First-principles data

[GGA-PBEsol] Ba₅Ca (Amm2, orthorhombic): density of states within about 0.4 eV of the Fermi level = 1.607 states/eV per atom
[HSE] Rh2Co8Pt (C2/m): calculated band gap = 0.00 eV
[LDA] In₂Au₂Sn (P-3m1, trigonal), (10-11) surface, 10.1 Å film: density of states within about 0.2 eV of the Fermi level = 0.452 states/eV per atom
[M08-HX] SrTl₂SnCl₆ (R3, rhombohedral), substitutional Pb on the Tl site (PbTl) (site 2 of 2), 1 in 8 (remark: doubtful): calculated widest gap near the Fermi level = 3.523 eV
[GGA-PBEsol] Zr2Co2Au (P4/mbm): energy of formation = -0.45 eV per atom
[HISS] PdPt3Ni6 (Pm): calculated band gap = 0.00 eV
[r²SCAN] Cs₂TaCl₄I₂ (I4/mmm, tetragonal): shear modulus (Hill average) = 6.14 GPa, Young's modulus (Hill average) = 15.53 GPa, elastic constant C11 = 22.36 GPa, elastic constant C12 = 6.17 GPa, elastic constant C13 = 7.60 GPa, elastic constant C33 = 13.91 GPa
[r2SCAN+rVV10] NbVW₂ (F-43m, cubic), substitutional Fe on the W site (Fe_W) (next to 4 V and 4 W), 6.25% Fe: density of states within about 0.4 eV of the Fermi level = 0.769 states/eV per atom
[AM05] rorisite (CaFCl), substitutional Se on the Cl site (SeCl), under +1.2% of biaxial strain in the (001) plane, 1 in 8: calculated widest gap near the Fermi level = 3.879 eV, calculated gap between filled and empty levels = 0.254 eV
[GGA-PBEsol] AsP (C2/m, monoclinic), 2D sheet, 1 layer: ionization potential = 5.78 eV
[r²SCAN] Ru₂RhCo₃ (P3m1, trigonal), (11-20) surface, 6.6 Å film: density of states within about 0.2 eV of the Fermi level = 0.933 states/eV per atom, spin polarisation near the Fermi level = -23.54 %, largest spin moment on one atom = 2.165 μB
[GGA-PBEsol] Ti₃Ni₄Ge₂Si₂ (C2/m, monoclinic), neutral H in an interstitial position (Hᵢ), 33-atom cell: calculated gap between filled and empty levels = 0.000 eV
[GGA-PBEsol] LaCoN₃ (C2/m, monoclinic), neutral Co vacancy (VCo), 30-atom cell, from the pure elements: defect formation energy = 1.60 eV
[HISS] Ca2Ir4InGe3 (C222), Cu substituting for Ge (5-fold site), 1 in 9 (remark: doubtful: the cells may differ in a second way, such as a distortion that only some of them made, so their differences needn't come from the stated change): density of states within about 0.4 eV of the Fermi level = 0.271 states/eV per atom
[r²SCAN] La₆CO₅ (C2/m, monoclinic), neutral La vacancy (VLa) (site 2 of 2), 36-atom cell: mean outward shift of the defect site's first shell of neighbours = 0.217 Å, largest shift of a host atom = 0.284 Å
[r²SCAN] GaAlPSb (P2/m, monoclinic), neutral P-on-Sb antisite defect (PSb), 32-atom cell: calculated gap between filled and empty levels = 0.000 eV
[GGA-PBEsol] La5As3PSb (Cm): volume = 29.1 Å³ per atom
[r²SCAN] TlIn4I5 (Immm), neutral Cu interstitial, 30-atom cell: largest shift of a host atom = 0.432 Å
[r²SCAN] Mg2TaN3 (C2/c): mean electron mass = 0.61 electron masses
[HLE16] RuBiSb (P2₁/c, monoclinic), (010) surface, 10.2 Å film: work function = 5.21 eV
[r²SCAN] Pd8As2P (C2/m), (100) surface, 13.5 Å film: density of states within about 0.2 eV of the Fermi level = 0.434 states/eV per atom
[HSE] CsHS (I4/m, tetragonal), substitutional Bi on the S site (BiS), 1 in 8 (remark: doubtful: it includes the strain energy of another functional's geometry): substitution energy = 3.23 eV
[r2SCAN+rVV10] FeNiGa₂ (P4/mmm, tetragonal): density of states within about 0.4 eV of the Fermi level = 0.456 states/eV per atom
[r²SCAN] In₆GaPAs₆ (Cm, monoclinic), substitutional Sn on the As site (SnAs) (site 2 of 6), 1 in 18: substitution energy = 1.69 eV